Calculated properties

| formula | case | functional | remark | closest Cl–Co contact distance to the surface [Å] | maximum Cl–Co bond distance to the substrate [Å] | height h above the top non-H atom of the adsorbate-free slab [Å] |
|---|---|---|---|---|---|---|
| bare Co(0001) slab | Cl atom (bonded to 3 Co of the surface) of the adsorbed product of the step MoOCl4 → MoOCl3* + Cl*, areal coverage of 1.19 per square nanometer | r2SCAN+rVV10 | the product may have lower forms | 2.32 | 2.37 | 1.9 |